At the r2SCAN level, Mo8 P5 (1 0 0) (Pm) (terminated by a half layer of P over 2 Mo) shows a work function of 4.53 eV.
According to r2SCAN, La1 Pd4 Sb1 (1 1 0) (Cmmm) (terminated by a half layer of Pd over PdSb and, on the other side, terminated by a half layer of Pd over LaPd) has a mean surface energy of 1.24 J/m² and a mean tensile surface stress averaged over directions of 1.7 N/m.
According to r2SCAN with HSE06 band edges, F on the O site (FO) in O26 Si4 Sr3 Ta6 (P-62m) (3f position, fractional coordinates 0.78, 0, 0, optimal growth conditions for forming this defect) (remark: further charges may be stable) has a formation energy with Fermi level in mid gap of -1.68 eV.
At the r2SCAN+rVV10 level, the (0001) surface of Sb8S9 (R-3m) (ending in S over Sb, S, Sb, S, S, Sb, S, Sb, S and Sb) shows a work function of 5.17 eV.
According to r2SCAN, Ge3 Sr1 Zn4 (0 0 1) (P4/mmm) (terminated by a half layer of Sr over Ge) has a tensile surface stress averaged over directions of 2.5 N/m.
According to r2SCAN+rVV10 with HSE06 band edges, O on the Te site (OTe) in Sb2 Te3 (C2/m) (Wyckoff 4i, x = 0.36, y = 0, z = 0.5, growth conditions giving the defect its lowest formation energy) (remark: further charges may be stable) has a formation energy with Fermi level in mid gap of 0.71 eV.
At the r2SCAN with HSE06 band edges level, S on the O site (SO) in palmierite-type Ba$_3$(PO$_4$)$_2$ (on the 6c site with fractional coordinates (0, 0, 0.33)) shows a zero phonon line (electron capture at charge +2) of 5.44 eV, a relaxation energy (electron capture at charge +2) of 3.00 eV, a mean phonon energy (electron capture at charge +2) of 62 meV, a classical barrier to nonradiative capture (electron capture at charge +2) of 0.50 eV, an emission peak if radiative (electron capture at charge +2) of 2.44 eV and an emission width at 300 K (electron capture at charge +2) of 1.11 eV.
At the HSE06 level, F on the O site (FO) in alpha-NbO$_2$ (16f site, fractional coordinates 0.12, 0.02, 0.75) (remark: The perfect crystal gains by a distortion that a defect or a carrier set off in another calculation, so it is probably unstable at 0 K, and these numbers are for the undistorted form) shows a transition level above valence band (+1/0) of 1.10 eV and a transition level below conduction band (+1/0) of 0.39 eV.
According to r2SCAN with HSE06 band edges, B on the N site (BN) in wurtzite AlN has a unpaired electrons (charge -2) of 0.00.
According to r2SCAN+rVV10, a neutral As vacancy in Sr5Sn2As6 (Pbam) (site 4h at 0.08 0.4 0.5, As-rich) has a unrelaxed formation energy of 1.74 eV.
According to r2SCAN with HSE06 band edges, Sn on the In site (SnIn) in In2 Mg1 S4 (Fd-3m) (in the growth limit that most favours this defect) has a formation energy with Fermi level at valence band top (charge +1) of -1.52 eV and a formation energy with Fermi level at valence band top (charge -1) of 2.88 eV.
According to r2SCAN+rVV10 with HSE06 band edges, Li on the Cd site (LiCd) in ordered Mg$_{0.25}$Cd$_{0.75}$S (P-43m) has a unpaired electrons (charge +1) of 0.00, a unpaired electrons (charge 0) of 1 and a unpaired electrons (charge -1) of 0.00.